First-principles data

According to PBEsol, Ta8Si3C (P-3m1) has a bulk modulus B0 of 192 GPa.